Calculated properties

Q: What does HSE give for Sn on Hf's site next to Y on Hf's site in monoclinic HfO2 in P21/c (charge 0, spin 1/2, about C1 symmetry, nucleus: Hf with 7 O at 2.00 to 2.32 Å, 2.16 Å from the atom with the most spin)?
A: The local spin population from Voronoi analysis is -0.015 electrons, the PAW-sphere s spin population of the atom is -0.001 electrons, the l = 1 component of the spin population in the atom's PAW sphere is -0.001 electrons and the Nd↑ − Nd↓ in the atom's PAW sphere is -0.015 electrons.

Task: estimate the r2SCAN on HSE06 geometries result for B_{Ga}–Ga_{As} in ZB gallium monoarsenide (charge +1, spin 1/2, about Cs symmetry, nucleus: Ga with 4 As at 2.45 to 2.47 Å, 6.24 Å from the atom with the most spin, mean of 2 alike) (remark: probably depends on the cell's size).
Answer: local spin population from Voronoi analysis 0.018 electrons

Q: What does HSE give for F on C's site next to Si on C's site in 4H-SiC in P63mc (4H polytype, charge 0, spin 1/2, on the quasi-cubic site of C and the quasi-cubic site of C, about C1 symmetry, nucleus: Si with 4 C at 1.85 to 1.90 Å, 2.97 Å from the atom with the most spin)?
A: The local spin population from Voronoi analysis is 0.016 electrons, the PAW-sphere s spin population of the atom is 0.003 electrons, the l = 1 component of the spin population in the atom's PAW sphere is 0.002 electrons and the Nd↑ − Nd↓ in the atom's PAW sphere is 0.004 electrons.

Q: What does PBEsol on HSE06 geometries give for the Os_{Ti} defect in antiferrodistortive strontium titanium trioxide (charge +1, spin 3/2, about C1 symmetry, nucleus: Os with 6 O at 1.93 to 1.96 Å, part of the defect and with the most spin) (remark: some of the distortion may be the host's own)?
A: The local spin population from Voronoi analysis is 1.604 electrons.

Task: estimate the DD-PBE0 on HSE06 geometries result for Ti_{Hf}–Va_{Si} in hafnium(IV) silicate (HfSiO₄) in I4₁/amd (charge -1, spin 1/2, about C2v symmetry, nucleus: Si with 4 O at 1.62 to 1.64 Å, 4.28 Å from the atom with the most spin, mean of 2 alike).
Answer: local spin population from Voronoi analysis 0.000 electrons

Q: What does r2SCAN on HSE06 geometries give for F_{O}–W_{Hf} in hafnium zirconate (HfZrO₄) in Pc (polar orthorhombic phase, Hf and Zr in alternate (001) planes, charge 0, spin 3/2, on the O site with 2 Hf and 1 Zr at a mean 2.11 Å, about C1 symmetry, nucleus: Zr with 7 O at 2.04 to 2.25 Å, 3.35 Å from the atom with the most spin)?
A: The local spin population from Voronoi analysis is 0.012 electrons.

Q: What does DD-PBE0 on HSE06 geometries give for Ca on Al's site next to Si on Al's site in wurtzite AlN in P63mc (charge +1, spin 1/2, about C1 symmetry, nucleus: Si with 4 N at 1.72 to 1.79 Å, part of the defect, 5.26 Å from the atom with the most spin)?
A: The local spin population from Voronoi analysis is 0.000 electrons.

Q: What does PBEsol on HSE06 geometries give for Si_{In}–Va_{P} in zinc blende indium monophosphide in F-43m (charge +1, spin 1/2, about Cs symmetry, nucleus: In with 3 P at 2.59 to 2.67 Å and 1 In at 3.22 Å, 4.13 Å from the atom with the most spin, mean of 2 alike)?
A: The local spin population from Voronoi analysis is 0.026 electrons.

Q: What does HSE give for In on Sn's site next to In on Sn's site in rutile SnO2 in P42/mnm (charge -1, spin 1/2, about Cs symmetry, nucleus: Sn with 6 O at 2.03 to 2.09 Å, 3.71 Å from the atom with the most spin)?
A: The local spin population from Voronoi analysis is 0.000 electrons.

Q: What does PBEsol on HSE06 geometries give for In_{Si}–Crᵢ in c-elemental silicon (charge 0, spin 5/2, about C3v symmetry, nucleus: Si with 4 Si at 2.35 to 2.42 Å and 1 Cr at 2.74 Å, 2.74 Å from the atom with the most spin, mean of 3 alike)?
A: The local spin population from Voronoi analysis is 0.074 electrons.

Q: What does r2SCAN on HSE06 geometries give for the Ni_{La} defect in A-type lanthanum sesquioxide (charge -1, spin 1, about C3v symmetry, nucleus: Ni with 4 O at 2.00 to 2.03 Å, part of the defect and with the most spin)?
A: The local spin population from Voronoi analysis is 1.708 electrons.

Task: estimate the DD-PBE0 on HSE06 geometries result for Os on Ga's site in zinc-blende GaP in F-43m (charge 0, spin 1/2, about C3v symmetry, nucleus: Ga with 4 P at 2.36 to 2.40 Å, 3.82 Å from the atom with the most spin, mean of 6 alike).
Answer: local spin population from Voronoi analysis 0.005 electrons